DFT results

CoNbTe₂ (P2₁/c, No. 14) | r2SCAN+rVV10 | volume-normalised absorption cross-section of a small spherical particle in water over 400–700 nm 12 μm²/μm³ | volume-normalised absorption cross-section of a small spherical particle in water over 700–1350 nm 4.8 μm²/μm³
Hf₃Mn (Immm, No. 71) | r2SCAN | volume-normalised absorption cross-section of a small spherical particle in water over 400–700 nm 11 μm²/μm³ | volume-normalised absorption cross-section of a small spherical particle in water over 700–1350 nm 4.9 μm²/μm³
Co2AlB2 (Cmmm) | r2SCAN | volume-normalised absorption cross-section of a small spherical particle in water over 400–700 nm 16 μm²/μm³ | volume-normalised absorption cross-section of a small spherical particle in water over 700–1350 nm 8.0 μm²/μm³
V₄Mo₂Al₃C₃ (C2/c, No. 15) | r2SCAN | volume-normalised absorption cross-section of a small spherical particle in water over 400–700 nm 12 μm²/μm³ | volume-normalised absorption cross-section of a small spherical particle in water over 700–1350 nm 6.1 μm²/μm³
CaAgSi2 (Pnma) | r2SCAN | volume-normalised absorption cross-section of a small spherical particle in water over 400–700 nm 13 μm²/μm³ | volume-normalised absorption cross-section of a small spherical particle in water over 700–1350 nm 7.7 μm²/μm³
Sc5SeS4 (R-3m) | r2SCAN | volume-normalised absorption cross-section of a small spherical particle in water over 400–700 nm 51 μm²/μm³ | volume-normalised absorption cross-section of a small spherical particle in water over 700–1350 nm 4.5 μm²/μm³
BaSr₂Sn₆ (P6/mmm, No. 191) | r2SCAN | volume-normalised absorption cross-section of a small spherical particle in water over 400–700 nm 17 μm²/μm³ | volume-normalised absorption cross-section of a small spherical particle in water over 700–1350 nm 9.7 μm²/μm³
Co₃Pt (I4/mmm, No. 139) | r2SCAN | volume-normalised absorption cross-section of a small spherical particle in water over 400–700 nm 12 μm²/μm³ | volume-normalised absorption cross-section of a small spherical particle in water over 700–1350 nm 3.7 μm²/μm³
LaRhSi₃ (I4mm, No. 107) | r2SCAN | volume-normalised absorption cross-section of a small spherical particle in water over 400–700 nm 13 μm²/μm³ | volume-normalised absorption cross-section of a small spherical particle in water over 700–1350 nm 4.8 μm²/μm³
CaRh₂Zn₃ (P6/mmm, No. 191) | r2SCAN | volume-normalised absorption cross-section of a small spherical particle in water over 400–700 nm 24 μm²/μm³ | volume-normalised absorption cross-section of a small spherical particle in water over 700–1350 nm 3.9 μm²/μm³
Mg₂Pd₃Ga₂ (C2/m, No. 12) | r2SCAN | volume-normalised absorption cross-section of a small spherical particle in water over 400–700 nm 21 μm²/μm³ | volume-normalised absorption cross-section of a small spherical particle in water over 700–1350 nm 5.4 μm²/μm³
Zn₂GaAl (P4/mmm, No. 123) | r2SCAN | volume-normalised absorption cross-section of a small spherical particle in water over 400–700 nm 3.8 μm²/μm³ | volume-normalised absorption cross-section of a small spherical particle in water over 700–1350 nm 1.3 μm²/μm³